DFT results

formula, space group, case, method, remark, result
Rb2AuTlF6, "Fm-3m, cubic", -, M06-SX, -, computed smallest direct gap 0.763 eV
CoCu6, C2/m, -, vdW-DF, -, magnetic moment 0.19 μB/atom
MnRuI6, C2/m, -, PBEsol+DMFT, -, largest lasting moment of a d shell in the paramagnet 4.798 μB; largest instantaneous moment of a d shell 4.818 μB
Rb4BeAsP, R3m, on the lattice of Cs4BeAsP, mTASK, -, electron effective mass 0.41 m_e
cesium tetrathioarsenate (Cs3AsS4), "I-43m, cubic", -, r2SCAN+D3(BJ)-ATM, without LO-TO splitting, highest zone-center phonon 380 cm-1
MgPtF6, "P-31c, trigonal", -, GGA-PBEsol, without LO-TO splitting, highest zone-center phonon 642 cm-1
MnIrCoPb, "F-43m, cubic", -, HSE, -, volume 16.0 Å³/atom
RuVO3, "R-3, rhombohedral", -, GGA-PBEsol, "doubtful: the average over energy may be far from the value at the Fermi level itself, and can even change the other way", density of states within about 0.2 eV of the Fermi level 0.621 states/eV per atom; spin polarisation near the Fermi level 70.29 %
CaPdPO6, P312, -, HSE, -, shear modulus (Hill average) 65.74 GPa; Young's modulus (Hill average) 169.2 GPa; elastic constant C11 311.8 GPa; elastic constant C12 135.3 GPa; elastic constant C13 66.24 GPa; elastic constant C33 146.9 GPa
PtCo2PdNi4, "P-4m2, tetragonal", -, SevenNet-l3i5 (machine-learned potential), -, shear modulus (Hill average) 78.43 GPa; Young's modulus (Hill average) 208.7 GPa; elastic constant C11 268.5 GPa; elastic constant C12 187.4 GPa; elastic constant C13 165.1 GPa; elastic constant C33 277.9 GPa
Mg5Y, P6/mmm, -, HSE, doubtful: it includes the strain energy of another functional's geometry, energy relative to the Cmmm structure 45.07 meV/atom
Sr2BiSbO6, "R-3, rhombohedral", P = 12 GPa, rSCAN, doubtful, electron effective mass 0.82 m_e
sodium trichloride (NaCl3), "R-3m, rhombohedral", -, PET-OMAD-S (machine-learned potential), -, volume 29.2 Å³/atom
In3Ga4Sb3As4, "R3m, rhombohedral", "-3% equibiaxial strain in (10-10), other strain components zero", r²SCAN, -, "energy relative to the unstrained cell 23.49 meV/atom; mean in-plane stress, positive in tension -4.733 GPa"
Ti3ZrC3, Cmcm, -, revTPSS, -, computed band gap 0.00 eV
Rh3AgCu2Al2, Pmmm, +0.8% uniaxial strain along [010], GGA-PBEsol, -, "density of states within about 0.2 eV of the Fermi level 0.369 states/eV per atom; energy relative to the unstrained cell 0.618 meV/atom; uniaxial stress, positive in tension 1.838 GPa"
NbW2AgAl5, "C2, monoclinic", +1% biaxial strain parallel to (100), r2SCAN-L, -, density of states within about 0.2 eV of the Fermi level 0.533 states/eV per atom
NdPd2Sn2, "I4/mmm, tetragonal", -1% strain applied along the [100] axis, HSE, -, computed band gap 0.00 eV
Sc2CdGeO5, "P3m1, trigonal", lattice fixed to that of Sc2ZnGeO5, HSE, -, computed band gap 2.42 eV
EuSrTi2O6, I-42m, -1.5% biaxial strain in the (001) plane, GGA-PBEsol, -, "density of states within about 0.2 eV of the Fermi level 1.029 states/eV per atom; spin polarisation near the Fermi level 86.47 %; largest spin moment on one atom 6.420 μB; energy relative to the unstrained cell 5.787 meV/atom; mean in-plane stress, positive in tension -5.098 GPa"
MnAu5, "Amm2, orthorhombic", -, HSE, -, magnetic moment 0.00 μB/atom
Cs2AuBi, "Cmcm, orthorhombic", -, GAM, -, hole mass (harmonic mean over directions) 1.235 m_e
Ge2Si5C, P3m1, -, r²SCAN, -, formation energy 0.27 eV/atom
AuCu3-type PuAl3, -, +1.5% biaxial strain parallel to (001), WC, -, magnetic moment 0.00 μB/atom